First-principles data

| crystal | space group | case | method | result | expt. |
|---|---|---|---|---|---|
| Ba2MgH6 (barium magnesium hydride) | P-3m1, trigonal | - | the Bethe-Salpeter equation (on r2SCAN's bands) | BSE-calculated electron–hole binding energy of the lowest-lying spin-singlet exciton 0.270 eV; splitting between the lowest singlet and the lowest bright exciton 48 meV; offset above S1 of the lowest singlet exciton that is not optically dark 48 meV; total oscillator strength density of the lowest-lying bright exciton 2.84 per nm³; oscillator strength f of the lowest-energy bright exciton, maximized over light polarization 8.5 per nm³; exciton singlet–triplet splitting 41.0 meV | - |
| Ni3Si7P10 | C2, monoclinic | - | r2SCAN meta-GGA | ρ 3.28 g/cm^3; energy relative to competing phases 25 meV/atom; cohesive energy of the solid 4.31 eV per atom; density of states at the Fermi level 0.09 per eV per atom | - |
| Ca-Pb compound CaPb | P4/mmm, tetragonal | - | r2SCAN meta-GGA | ρ 6.98 g/cm^3; energy relative to competing phases -41 meV/atom; cohesive energy of the solid 3.11 eV per atom; density of states at the Fermi level 0.33 per eV per atom | - |
| BiBa2SbF2 | P-4m2, tetragonal | - | r2SCAN+rVV10 | atomic volume 29.2 Å³ per atom | - |
| AgAuS (silver gold sulfide) | Fd-3m, cubic | - | r2SCAN+rVV10 | magnetization M 0.00 μB per atom | - |
| Cs2TeSeS | P2_1, monoclinic | - | HSE06 hybrid DFT | calculated energy band gap 1.84 eV | - |
| BaMo6S8 | R-3 | wavelength: 633, thickness: 10 | DFT (PBEsol) | a* minus b* in the CIE L*a*b* colour space 7 | - |
| ordered Hf0.5Ti0.5Ru | Fm-3m, cubic | - | phonons alone in r2SCAN, at 300 K | electronic mean free path ℓ at room temperature calculated with r²SCAN 50.0 nm | - |
| Sc-Mg-Rh-Pd compound Sc3Mg3RhPd2 | P-62m, hexagonal | - | r2SCAN meta-GGA | ρ 5.10 g/cm^3; energy relative to competing phases 55 meV/atom; cohesive energy of the solid 4.03 eV per atom; density of states at the Fermi level 0.69 per eV per atom | - |
| SiN | Pbca, orthorhombic | - | DD-r2SCANH | calculated energy band gap 3.99 eV | - |
| RaPdH2 | P4/mbm | - | r2SCAN meta-GGA | ρ 7.84 g/cm^3; energy relative to competing phases 1 meV/atom; cohesive energy of the solid 3.07 eV per atom; density of states at the Fermi level 0.05 per eV per atom | - |
| MnO2H | Cm, monoclinic | - | r2SCAN meta-GGA | magnetization M 0.00 μB per atom | - |
| HgW2S4 (mercury tungsten sulfide) | P-6m2, hexagonal | - | r2SCAN+rVV10 | E_f -0.72 eV per atom | - |
| Zr2PN | P63/mmc | - | r2SCAN meta-GGA | E_f -1.66 eV per atom | - |
| Cu2KAsS4 | I-42m, tetragonal | - | r2SCAN meta-GGA | magnetization M 0.00 μB per atom | - |
| TaO2(OH) | Ima2 | - | r2SCAN+D4 | E_f -2.48 eV per atom | - |
| TlAgMgCl6 (thallium silver magnesium chloride) | P312, trigonal | - | HSE06 hybrid DFT | calculated minimum direct energy gap 2.46 eV | - |
| BaAs2O6 | P-31m | temperature: 300 | Boltzmann equation in PET-MAD, on a structure that the potential relaxed and DFT didn't | average κL at room temperature (MLIP, BTE) 10.87 W/m·K; maximum directional lattice thermal conductivity κ_lat at room temperature (BTE with MLIP force constants) 13.69 W/m·K; lattice contribution to the thermal conductivity at room temperature, minimized over direction (Boltzmann equation, ML interatomic potential) 5.24 W/m·K; κph anisotropy ratio (max/min, 300 K, MLFF + BTE) 2.61; average isotopically pure lattice thermal conductivity at room temperature (BTE, machine-learning potential) 10.93 W/m·K; average phonon linewidth as a percentage of frequency at room temperature from a BTE calculation with a machine learning potential (MLP) 1.1 % | - |
| Ba3SiO | R-3c, rhombohedral | - | HSE06 hybrid DFT | calculated minimum direct energy gap 0.45 eV; ρ 4.93 g/cm^3; energy relative to competing phases 1 meV/atom | - |
| Sr2H3I | P-3m1, trigonal | - | r2SCAN+rVV10 | frequency of the softest optical mode at the Brillouin-zone center 77 1/cm; max. Gamma-point phonon frequency (incl. LO/TO splitting) 1043 1/cm; mean infrared-active phonon frequency 159 1/cm | - |
| TiO5S | P2_1/c, monoclinic | - | r2SCAN+rVV10 | E_f -2.25 eV per atom | TiO5S (phase not stated): formation enthalpy = -1637 kJ/mol (298 K) |
| Hf-Pd-Be-Sn compound Hf13Pd13Be4Sn12 | R3, rhombohedral | - | r2SCAN meta-GGA | E_f -0.64 eV per atom | - |
| Ba3Bi2ThO9 | P3c1 | no spin | r2SCAN meta-GGA | atomic volume 17.2 Å³ per atom | - |
| SrPbI4 | Pmc21 | - | HSE06 hybrid DFT | calculated minimum direct energy gap 3.25 eV | - |
| Ir2Zr2SbAs | P-4m2, tetragonal | - | r2SCAN+rVV10 | magnetization M 0.00 μB per atom | - |
| Mn2KSbSe | I4mm, tetragonal | - | r2SCAN+rVV10 | E_f -0.75 eV per atom | - |
| Sc2Rh6P (scandium rhodium phosphide) | Fm-3m, cubic | - | r2SCAN meta-GGA | atomic volume 15.2 Å³ per atom | - |
| K2LiAlCl6 | Fm-3m | - | r2SCAN+rVV10 | atomic volume 22.6 Å³ per atom | - |
| UCo3B2 (uranium cobalt boride) | P6/mmm, hexagonal | - | PBEsol, harmonic | minimum PBEsol ω_opt at Γ (< 0 if imaginary) 126 1/cm; ω_max(Γ) (PBEsol, no NAC) 660 1/cm; min ωph(q) over cell-doubling q (PBEsol, < 0 if imaginary) -131 1/cm; most negative imaginary-mode wavenumber calculated with the PBEsol functional (0 if none) -131 1/cm; ω_max (PBEsol phonons) 720 1/cm | - |
| As2Te2IBr | P3m1, trigonal | - | r2SCAN+rVV10 | atomic volume 30.3 Å³ per atom | - |
| SrMg2Sb2 | P-3m1 | - | r2SCAN meta-GGA | high-frequency dielectric constant ε∞ 8.48 | - |
| SrGaN (strontium gallium nitride) | P4/nmm, tetragonal | - | rev-vdW-DF2 | magnetization M 0.00 μB per atom | - |